Within optB88-vdW, ordered ZrSe1.6Te0.4 [P3m1] (under biaxial strain of -3% in the (0001) plane, other dimensions fixed) is found to have an electronic density of states near the Fermi level (within about 0.4 eV) of 0.230 states/eV per atom.
Within GGA-PBEsol, Al7Hg2Y3 [R-3m] is found to have an electronic density of states near the Fermi level (within about 0.4 eV) of 0.356 states/eV per atom.
Within r2SCAN-L, Ir7Fe [Fm-3m] is found to have an electronic density of states near the Fermi level (within about 0.4 eV) of 0.932 states/eV per atom and a largest local spin magnetic moment μ_spin of 2.947 Bohr magnetons.
MoNbSeTe3 [P-6m2] (uniaxially strained by -2.25% along [1-100], zero transverse strain) was studied in rev-vdW-DF2, where its electronic density of states near the Fermi level (within about 0.4 eV) equals 0.559 states/eV per atom, its energy difference ΔE with respect to the unstrained lattice equals 4.617 meV/atom and its uniaxial tensile stress (negative in compression) equals -2.489 GPa.
Within GGA-PBEsol, Mo6BaKTe6 [P-6] is found to have an electronic density of states near the Fermi level (within about 0.4 eV) of 0.340 states/eV per atom.
Within GGA-PBEsol, Co6NbTi5 [Immm] is found to have an electronic density of states near the Fermi level (within about 0.4 eV) of 0.922 states/eV per atom, a shear modulus (VRH average) of 56.34 GPa, a Young's modulus E in the Hill approximation of 154.5 GPa, a polycrystalline Poisson's ratio ν (Hill average) of 0.371, a longitudinal wave velocity of the polycrystalline aggregate of 6.069 km/s and a S-wave velocity of the polycrystalline material of 2.745 km/s.
Nb7Ni [R-3m] (on the lattice of Nb7Pt) was studied in HSE, where its electronic density of states near the Fermi level (within about 0.4 eV) equals 0.794 states/eV per atom.
sigma-AlTa2 (+3.6% equibiaxial strain in (110)) was studied in r²SCAN, where its electronic density of states near the Fermi level (within about 0.4 eV) equals 0.599 states/eV per atom, its energy difference ΔE with respect to the unstrained lattice equals 44.51 meV/atom and its average in-plane stress (σ_xx + σ_yy)/2 (tensile > 0) equals 10.88 GPa.
Within SG4, YScZr6Cu4 [I4mm] is found to have an electronic density of states near the Fermi level (within about 0.4 eV) of 0.934 states/eV per atom.
NbTi3N2 [Imma] was studied in v2-sregTM, where its electronic density of states near the Fermi level (within about 0.4 eV) equals 0.506 states/eV per atom.
Within rev-vdW-DF2, Bi2Fe [I4/mcm] (moments aligned in the same direction) is found to have an electronic density of states near the Fermi level (within about 0.4 eV) of 0.944 states/eV per atom, a spin polarization near E_F of -62.87 % and a largest local spin magnetic moment μ_spin of 2.394 Bohr magnetons.
Ni2PtMn3 [Pmma] was studied in GGA-PBEsol, where its electronic density of states near the Fermi level (within about 0.4 eV) equals 0.736 states/eV per atom, its spin polarization near E_F equals -22.14 % and its largest local spin magnetic moment μ_spin equals 3.532 Bohr magnetons.